DFT results

PET-OMat-S (machine-learned potential) gives K2 Mo1 O6 Ru1 (P4/mmm) a modulus of rigidity (Hill average) of 100.2 GPa, an E_VRH of 248.2 GPa, a C11 of 313.9 GPa, a C12 of 97.72 GPa, a C13 of 69.15 GPa and a C33 of 326.6 GPa.
DFT (PBE) gives Ge4 Ni2 Pd1 Ru1 (Pm) (+0.75% equibiaxial strain in (100)) a V/N of 14.9 Å^3/atom.
PET-OMAD-S (machine-learned potential) gives Hg4 S5 Sr1 (R-3m) a V/N of 21.4 Å^3/atom.
vdW-DF2 predicts that Nb1 O6 Sr2 Ti1 (I4/m) (remark: doubtful: it includes the strain energy of another functional's geometry) has a formation energy from the elements of -3.36 eV atom⁻¹.
When unstrained Ag1 Te3 (phase not stated) is measured, the band gap is 0 eV (a metal, no gap). revPBE+D3(BJ) predicts that Ag1 Te3 (Im-3m) (+0.75% [111] uniaxial strain) has a calculated band gap of 0.00 eV.
DFT (PBEsol) gives Mo1 O6 W1 (Amm2) (+3.6% shear deformation between [100] and [010]) (remark: doubtful) an average nearest-neighbour interatomic distance of 1.796 angstrom, a shortest W–neighbor distance in the first coordination shell of 1.793 angstrom and a distance from tungsten to the furthest atom in its first coordination sphere of 2.101 angstrom.
r2SCAN+rVV10 predicts that Mo1 O2 S2 W1 (P-6m2) (+2% equibiaxial strain in (0001)) has a DOS near EF (about ±0.2 eV) of 0.136 states/eV per atom.
SevenNet-0 (machine-learned potential) predicts that Ge1 Pd2 Si1 (Pmc21) has a formation energy from the elements of -0.51 eV atom⁻¹.
DFT (PBE) gives Al2 Bi1 O6 Sc1 (R3) (+0.8% [1-100] uniaxial strain) a lattice parameter a of 5.300 angstrom, a c-axis lattice parameter of 13.35 angstrom, a D_calc of 6.230 g/cm³, an average nearest-neighbour interatomic distance of 1.972 angstrom, a shortest O–neighbor distance in the first coordination shell of 1.883 angstrom and a distance from oxygen to the furthest atom in its first coordination sphere of 2.353 angstrom.
r2SCAN+D3(BJ) gives S4 V1 W1 (P-6m2) (+1% equibiaxial strain in (0001)) a DOS near EF (about ±0.2 eV) of 0.148 states/eV per atom, a spin polarisation near the Fermi level of -61.15 % and a maximum atom-resolved spin moment of 0.870 μ_B.
DFT (PBEsol) predicts that Al1 Ga3 O6 (R3) (+1.5% equibiaxial strain in (0001)) has an electron effective mass of 0.24 m_0.
rev-vdW-DF2 predicts that Mo1 Se4 Te4 W3 (P3m1) has a V/N of 23.0 Å^3/atom.